DFT results

| formula | space group | case | theory | theoretical band gap [eV] |
|---|---|---|---|---|
| InSbS | P21/m | on the lattice of InAsS | HISS | 0.00 |
| triclinic Bi₂In₂S₅O | P1 | (010)-plane biaxial strain: -2.25% | r²SCAN+SOC | 1.26 |